Simulation summary

## Sc5In3N8 [P4mm]
HSE results
formation energy: -1.18 eV/atom

## YPt2Al [P63/mmc]
DFT-LDA results
remark: doubtful: it includes the strain energy of another functional's geometry
formation energy: -1.18 eV/atom

## S1 Sn1 [I4/m, #87]
MACE-MPA-0 (machine-learned potential) results
formation energy: -0.37 eV/atom
lab value: S1 Sn1 (Pnma): formation enthalpy -100 kJ/mol (298 K)

## Ba1 Pb4 Te5 [Immm, #71]
HSE results
formation energy: -0.77 eV/atom